{"compound": "interstitial In near the interface of amorphous SiO2 on amorphous InGaZnO4 (model 2)", "system": "3.7 Å into the amorphous SiO2 from interface 2, bonded to 4 O at charge +3, bonded to 1 O at charge +1", "method": "HISS", "remark": "one site in one model; includes a wider rearrangement of the stack; not converged with the cell's size; an unsure charge correction; the same calculation in HSE06 missed its lab check", "E(+3/+1) − EV, with EV of amorphous InGaZnO4 [eV]": 3.19}